| Crystal | Space group | System | Theory | Remark | Result |
|---|---|---|---|---|---|
| BaAg4As2 | P42/mnm | - | PET-MAD-S 1.6 (machine-learned potential) | without LO-TO splitting | highest zone-center phonon 157 cm⁻¹ |
| CaY2Se4 | Imma | - | PBEsol | - | lowest optical phonon at the zone centre (negative if imaginary) 59.87 cm⁻¹ |
| rhombohedral RbAlSbH (11-20) surface | R3m | film 8.7 angstroms in thickness | HSE06 | - | electron affinity 2.31 eV |
| SrAu3Ag2 | P6/mmm | Li substituting for Au, 1 in 18 | r²SCAN | - | density of states within about 0.4 eV of the Fermi level 0.351 states/eV per atom |
| ZrIn3 | - | (100) film, about 11 Å thick | PBEsol | - | calculated band gap 0.00 eV |
| tetragonal CdHg2Zn2Te5 (100) surface | I-4m2 | film 8.9 angstroms in thickness | vdW-DF3-opt2 | - | ionization energy 5.17 eV |
| hexagonal Au9Ga2Bi | P6/mmm | Cd_Ga, 1 out of 6 | PET-OMAD-S (machine-learned potential) | - | substitution energy 0.43 eV |
| rhombohedral TaSe2 | R-3m | 2D sheet, 3 layers thick | r²SCAN+D3(BJ) | - | mean distance to the nearest neighbour 2.591 Å; height between the outermost atoms 16.09 Å; mean spacing of the layers 6.411 Å |